r2SCAN gives Ru2Al3(110) surface (Os2Al3 prototype) with one fluorine adatom per simulation cell (155 Å² surface cell) a mean Al-F bond length between added atoms and the substrate of 1.79 Å and a mean Ru-F bond length between added atoms and the substrate of 2.38 Å.